Computed values

The point defect Mn_{Zn} in zinc monoxide (neutral defect with 5 unpaired electrons) was studied in GGA-PBEsol, where its on-site IFC of Mn (softest axis) equals 9.2 eV/Å², its Mn self-force constant in the principal direction of intermediate stiffness equals 9.7 eV/Å² and its largest eigenvalue of the on-site force-constant matrix of Mn equals 9.7 eV/Å².